Task: estimate the r2SCAN+rVV10 result for orthorhombic BaPd(111) deposited on hexagonal NiSb(10-10), lattice match 2.
Answer: work of separation W_sep 1.76 J/m², shortest nearest-neighbor distance across the interface 2.54 Å and contact potential difference Φ(BaPd) − Φ(NiSb) -2.00 eV